Calculated properties

DFT-PBEsol gives diffusion of the substitutional Mn–V_Al complex along the [1-10]-axis Σ3 (111) symmetric tilt grain boundary of RhAl (CsCl type) (remark: not checked against measurements) a defect segregation energy with respect to bulk RhAl (negative = bound) of -1.00 eV.